Simulation summary

[r²SCAN with HSE06 band edges] tetragonal Ca2Ge7O16 in P-4b2, point defect V_Ge, crystallographic site 2d, (x, y, z) = (0, 0.5, 0.5) (remark: further charges may be stable): luminescence band width at 300 K for capture of an electron by the defect with charge +1 = 0.75 eV
[DD-RSH-CAM] monoclinic KS2O3 in Cc, point defect H_i: donor level (+1/0) above Ev = 3.69 eV, donor level (+1/0) below Ec = 3.72 eV, acceptor level (0/−1) above Ev = 3.94 eV, acceptor level (0/−1) below Ec = 3.47 eV